Calculated properties

Compound; Space group; System; Theory; Remark; Result
SrPd6Si4; P-6m2, no. 187; neutral Si antisite on the Pd site (11-fold site), 33-atom supercell, referenced to the pure elements; DFT (r2SCAN); -; E_form 2.50 eV
FeCo6Ge; P-6m2; Ni substituting for Co (site 1 of 2), 1 in 18; DFT (r2SCAN); doubtful: the cells may differ in a second way, such as a distortion that only some of them made, so their differences needn't come from the stated change; "D(E) averaged from about 0.4 eV below to about 0.4 eV above E_F 0.860 states/eV per atom; spin polarization near the Fermi level -64.11 %"
BaZrO3 (barium zirconate); I4/mcm, no. 140; Y at the Ba position, substitution level 1/8; DFT (LDA); doubtful: it includes the strain energy of another functional's geometry; energy of substitution 1.22 eV
Y2TeSe; P63/mmc, no. 194; neutral interstitial Y, 32-atom supercell, referenced to the pure elements; PET-OMAD-S (machine-learned potential); -; E_form 3.73 eV
gahnite (zinc aluminate); -; Nb at the Al position, substitution level 1/8; DFT (r2SCAN); -; energy of substitution 4.14 eV
h-TiAl2; -; Mn at the Al position (site 1 of 3), substitution level 1/24; DFT (r2SCAN); -; "cell length a 3.920 Å; lattice constant b 12.06 Å; c 3.979 Å; mean distance between the dopant and its 12 nearest neighbours 2.778 Å; atomic volume change ΔΩ/Ω_0 -0.269 %"
MgLa2HfO6; R-3; (11-20) surface, 11.4 Å film; hybrid DFT (HSE06); doubtful: the reference from which the result counts may be unsound; specific surface energy 1.09 J m⁻²
Sr2PtZn7; P-4m2, no. 115; -; TASK; -; D(E) averaged from about 0.4 eV below to about 0.4 eV above E_F 0.399 states/eV per atom